According to DFT-PBEsol, CuGeF6 (P-1, #2) (under biaxial strain of -1% in the (001) plane) has a magnetic moment of 0.12 Bohr magnetons per atom.